{"formula": "La2S2Se", "sg": "R-3m", "xc": "rev-vdW-DF2", "theoretical density [g/cm^3]": 4.601, "average distance from each atom to its closest neighbor [angstrom]": 2.849, "a-axis lattice constant [angstrom]": 4.366, "c-axis length [angstrom]": 27.61, "La-site bond length averaged over the 6 nearest neighbours [angstrom]": 2.974}